HSE06 predicts that In2Al6AsPSb6 (Cm) (-1.5% biaxial strain in the (001) plane) has a distance from Al to its farthest first-shell neighbor of 2.699 Å and an out-of-plane strain ε⊥ for the (001) orientation of 0.822 %.
r2SCAN predicts that BaSr3Au4Pb4 (C2/m) has a mean atomic volume of 29.7 Å3/atom.